DFT results

bcc Li; AM05; calculated energy band gap 0.00 eV [expt.: band gap 0 eV (bcc, a metal, no gap)]
Sr2NiPdSe4 in C2/m; HSE06; calculated energy band gap 1.00 eV
Hg3ZnSe4 in I-42m; N12-SX; calculated energy band gap 0.29 eV
Zr4SnC2Sb(11-20) surface in P-6m2, 8.4 Å thin film; HSE06; calculated energy band gap 0.00 eV
In4AlN2As3(11-20) surface in R3m, 3.9 Å thin film; HSE06; calculated energy band gap 2.45 eV
UCuAs2(100) surface in P4/nmm, 7.8 Å thin film; LDA; calculated energy band gap 0.00 eV
Sc2Ge(001) surface in P4/nmm, 14.8 Å thin film; PBEsol; calculated energy band gap 0.00 eV
Fe3PtNi2(110) surface in P4/mmm, 3.6 Å thin film; HSE06; calculated energy band gap 0.00 eV